Simulation summary

DFT-HSE06 gives the (010) surface of Ti3In2Se6 [C2/m] (16.0 Å film) a computed electronic band gap of 0.0 eV. DFT (LDA) gives a neutral fluorine self-interstitial in orthorhombic BiSF [Pnma, no. 62] (24-atom simulation cell, with respect to the elemental phases) (remark: doubtful: it includes the strain energy of another functional's geometry) a formation enthalpy of -0.9 eV. MS0 gives a neutral selenium vacancy in tetragonal Cd2SSe [I41/amd, no. 141] (32-atom simulation cell, with respect to the elemental phases) (remark: doubtful: it includes the strain energy of another functional's geometry) a formation enthalpy of 2.0 eV. DFT-HSE06 predicts that triclinic CsSnTe2S [P-1, no. 2] has a computed max. energy gap near E_F of 1.183 eV and a computed E_gap (HOMO-LUMO) of 1.183 eV. DFT-r2SCAN predicts that a substitutional tin impurity at the silicon site in trigonal Co2AlSi2 [P-3m1, no. 164] (1-in-18 replacement) has a lattice constant a of 3.915 Å, a unit cell dimension c of 4.617 Å, an average distance from the dopant site to its 11 nearest neighbors of 2.659 Å and a relative change in volume per atom of 1.830 %. DFT-r2SCAN gives a film with its surfaces parallel to the (001) planes of Ta4NbC5 (t ≈ 9 Å, outermost Ta atoms replaced with Hf) an electron work function of 3.3 eV. DFT-PBEsol gives neutral silicon on the gold site (next to 3 Au) in orthorhombic Ba2Au3Si [Pmm2, no. 25] (24-atom simulation cell, with respect to the elemental phases) a formation enthalpy of 0.2 eV. In the lab, LiSrBO3 (P21/c) shows an optical gap of 5.81 eV (powder, Gd-doped phosphor study, sol-gel, diffuse reflectance). AM05 gives a substitutional potassium impurity at the strontium site in monoclinic LiSrBO3 [P21/c, no. 14] (1-in-4 replacement) a computed max. energy gap near E_F of 4.617 eV and a computed E_gap (HOMO-LUMO) of 0.000 eV. OFR2 predicts that L12 AuAg3 [Pm-3m] has a N(E) within ~0.4 eV of E_F of 0.273 states/eV per atom. DFT-r2SCAN predicts that a neutral Al-on-Sb antisite in In3AlAs3Sb [Pmm2] (32-atom cell) (remark: doubtful: the moment doesn't fit the electron count, so bands are partly filled on this k-mesh) has a computed E_gap (HOMO-LUMO) of 0.000 eV. SevenNet-l3i5 (machine-learned potential) gives rhombohedral FeIr2Pd [R-3m, no. 166] an atomic volume of 14 Å^3/atom. DFT-r2SCAN gives a neutral Ag vacancy in NbAu4Ag [P4/mmm] (24-atom cell) a mean outward NN displacement Δr around the defect of -0.035 Å and a largest atomic shift in the host crystal of 0.052 Å. DFT-HSE06 gives tetragonal V4WRu [P4/mmm, no. 123] a computed electronic band gap of 0.0 eV. DFT-PBEsol gives tetragonal RuRh2Ga3 [P4/mmm, no. 123] a N(E) within ~0.4 eV of E_F of 0.349 states/eV per atom. DFT-PBEsol predicts that a substitutional fluorine impurity at the oxygen site (site 2 of 3) in monoclinic BiAlB2O6 [C2, no. 5] (1-in-24 replacement) has a lattice constant a of 7.168 Å, a unit cell dimension b of 6.020 Å, a unit cell dimension c of 7.034 Å, an average distance from the dopant atom to the nearest neighboring atom of 1.480 Å and a relative change in volume per atom of 2.499 %. DFT-HSE06 predicts that trigonal BaSr3Ir2O9 [P-3m1, no. 164] has a computed electronic band gap of 0.0 eV.